[RPBE on rescaled r2SCAN geometries] Ni3Si (space group Pm-3m), interstitial I, another low site, I takes a site of Si and pushes that atom out, I next to 12 Ni, host Si/Ni displaced off the lattice sites, 0.02 Å from the nearest ideal Si site (remark: not checked against measurements; the lowest interstitial has a host atom off its site, which may take a high barrier to reach; the whole cell distorts with the interstitial, so it may depend much on the cell's size; the small cell strains the interstitial, raising its energy): relative energy (above r2SCAN's most stable site, which has I next to 12 Ni, host Ni/Si displaced off the lattice sites; without zero-point energy) = 0.07 eV